formula	system	method	remark	result
amorphous SiO₂ with 4.1 OH/nm²	reaction O-H* + O-SnCl3* → (O)2SnCl2* + HCl (later ligand exchange; following O-H* + SnCl4 → O-SnCl3* + HCl; the grafted Sn is bonded to one O and one OH of the surface), 1.45 nm² cell	ωB97M-V//r2SCAN+rVV10	r2SCAN+rVV10 missed its lab check on barriers; one patch of a glass that a learned potential made	activation energy 1.04 eV; activation energy of the reverse reaction starting from the adsorbed products 0.44 eV; overall energy barrier including desorption (largest rise from any state to a later one) 1.04 eV
β-Si₃N₄(0001), surface coverage 6.0 NH₂ nm⁻² and 6.0 NH nm⁻²	reaction Co(CO)3(NO) → Co(CO)2(NO)* + CO (neutral ligand's displacement), 1.50 nm² cell	HSE06-D3(BJ)//r2SCAN+rVV10	not checked against measurements; a higher saddle may lie on the way; its electronic state is in doubt	E_a (relative to the adsorbed state) 1.02 eV; saddle-point energy relative to the separated reactants 0.58 eV; activation energy of the reverse reaction starting from the adsorbed products 0.75 eV; overall energy barrier including desorption (largest rise from any state to a later one) 1.02 eV
otherwise H-covered Ge(001)-2×1	reaction F* + H* → HF(g) (recombinative desorption) at neighbouring atoms of two dimers in one row (Ge-F and Ge-H), 2.56 nm² cell	HSE06-D3(BJ)//r2SCAN+rVV10	r2SCAN+rVV10 missed its lab check on barriers	activation energy 1.94 eV; activation energy of the reverse reaction starting from the adsorbed products 0.39 eV; overall energy barrier including desorption (largest rise from any state to a later one) 1.94 eV
Si(111) whose top-layer Si atoms each carry one H	etch step (*Si)SiF3 + HF(g) + H2O(g) → *SiH + H2O(g) + SiF4(g) (HF breaking the last Si-Si back bond, with H2O as the proton's relay; once the site has reacted with 2 HF), 1.15 nm² cell	RPBE//r2SCAN+rVV10	r2SCAN+rVV10 missed its lab check on barriers; a lower path may exist	activation energy E_a, referenced to the adsorbed state 1.43 eV; transition-state energy vs. reactants at infinite separation 1.16 eV; E_a,rev (from the adsorbed products) 2.07 eV